formula  symmetry  case  theory  result
Fe<sub>4</sub>Hf<sub>3</sub>Nb  P4/mmm  -  DFT-PBEsol  K<sub>0</sub> 194 GPa
AgAl<sub>2</sub>LiSe<sub>8</sub>Sn<sub>2</sub>  Imm2  uniaxial [001] strain of +1%  GW (G0W0 from PBEsol)  theoretical lowest direct band-gap energy E<sub>dir</sub> 0.641 eV; optical transition energy (median) 4.989 eV